Calculated properties

Ti3MoCo2 in P4/mmm by EAM (force field) => C44 87.33 GPa, polycrystalline Poisson's ratio ν (Hill average) 0.334, longitudinal sound speed in the polycrystalline material 5.616 km s⁻¹, aggregate shear-wave velocity VS 2.807 km s⁻¹, elastic-constant Debye temperature TD 379.2 K
Cd4ZnSe2Te3 in R3m by PET-OMat-S+D3(BJ) (machine-learned potential) => C44 12.04 GPa, polycrystalline Poisson's ratio ν (Hill average) 0.353, longitudinal sound speed in the polycrystalline material 3.341 km s⁻¹, aggregate shear-wave velocity VS 1.593 km s⁻¹, elastic-constant Debye temperature TD 170.0 K